When MgCd₃HgTe₅ [No. 160] is calculated with r2SCAN meta-GGA, the energy of formation is -0.59 eV/atom.